Computed values

crystal  space group  system  functional  result
Ti3NbAl4  Pm, monoclinic  -  HSE12+SOC  N(E) within ~0.2 eV of EF 0.310 states/eV per atom
NiSn2  R-3m  on the lattice of AuSn2  PBEsol  N(E) within ~0.2 eV of EF 0.539 states/eV per atom
Zr3N2  R-3m  on the lattice of Ti3N2  r2SCAN  N(E) within ~0.2 eV of EF 0.304 states/eV per atom
MgHf3C  Pm-3m, cubic  in the MgTi3C lattice  BLYP  N(E) within ~0.2 eV of EF 0.413 states/eV per atom
WOF3  Cmcm, orthorhombic  biaxial ε∥ = +0.8%, (100) plane  HISS+SOC  N(E) within ~0.2 eV of EF 0.171 states/eV per atom
MgHgMo2N4  P-3m1  -  r2SCAN+rVV10  N(E) within ~0.2 eV of EF 0.361 states/eV per atom
TaPt2SSe5  P3m1, trigonal  biaxial ε∥ = +0.8%, (0001) plane  TM  N(E) within ~0.2 eV of EF 0.271 states/eV per atom
PtAl4Ge  P4/mmm, tetragonal  -  HSE12s  N(E) within ~0.2 eV of EF 0.176 states/eV per atom
TaV2Mo5  I4/mmm, tetragonal  -  HSE06  N(E) within ~0.2 eV of EF 0.425 states/eV per atom
C54 titanium digermanide  -  -0.5% strain applied along the [001] axis  SCAN  N(E) within ~0.2 eV of EF 0.335 states/eV per atom; strain energy 0.415 meV/atom; σ (uniaxial, tension positive) -1.376 GPa
SrZrCu2Zn2  P-3m1, trigonal  in the SrZrPt2Zn2 lattice  r2SCAN  N(E) within ~0.2 eV of EF 0.671 states/eV per atom; orientationally averaged unscreened plasma frequency 4.241 eV; in-plane Drude plasma frequency 5.026 eV; (ρλ)_avg over directions 13.58 10⁻¹⁶ Ω m²; (ρλ)_ab 9.903 10⁻¹⁶ Ω m²
YNiC2  Amm2  -  vdW-DF-C09  N(E) within ~0.2 eV of EF 0.333 states/eV per atom; average electron speed at the Fermi level 3.437 10⁵ m/s